First-principles data

When Zr4W3 in P6/mmm, hexagonal is calculated with r2SCAN, the resistivity–mean free path product along the worst axis is 14.7 ×10⁻¹⁶ Ω m².

When PdSn5As4 in I4/mmm, tetragonal is calculated with r2SCAN, the resistivity–mean free path product along the worst axis is 18.5 ×10⁻¹⁶ Ω m².

When InCrTe2 in P-3m1, trigonal is calculated with r2SCAN+rVV10, the resistivity–mean free path product along the worst axis is 67.8 ×10⁻¹⁶ Ω m².

When ScV2Ni9 in P4/mmm, tetragonal is calculated with r2SCAN, the resistivity–mean free path product along the worst axis is 48.8 ×10⁻¹⁶ Ω m².

We ran r2SCAN on YNiPd2Ga4 in R-3m and found that its resistivity–mean free path product along the worst axis is 27.3 ×10⁻¹⁶ Ω m².

We ran r2SCAN on Sc2AuS in Cmcm and found that its resistivity–mean free path product along the worst axis is 64.5 ×10⁻¹⁶ Ω m².

When V3Cr2 in I4/mmm, tetragonal is calculated with r2SCAN, the resistivity–mean free path product along the worst axis is 8.49 ×10⁻¹⁶ Ω m² and the degree of transport spin polarisation is -32 %.

When LaSn3S6 in P21/m is calculated with r2SCAN+rVV10, the resistivity–mean free path product along the worst axis is 105 ×10⁻¹⁶ Ω m².

We ran r2SCAN on Hf4ZrRh5 in P4/mmm, tetragonal and found that its resistivity–mean free path product along the worst axis is 25.1 ×10⁻¹⁶ Ω m².

We ran r2SCAN on Pt2PdGa in Fmmm, orthorhombic and found that its resistivity–mean free path product along the worst axis is 14.2 ×10⁻¹⁶ Ω m².

We ran r2SCAN on La3Zn2Al7 in R-3m, rhombohedral and found that its resistivity–mean free path product along the worst axis is 32.6 ×10⁻¹⁶ Ω m².

We ran r2SCAN on VNi9Sb2 in P4/mmm, tetragonal and found that its resistivity–mean free path product along the worst axis is 51.5 ×10⁻¹⁶ Ω m².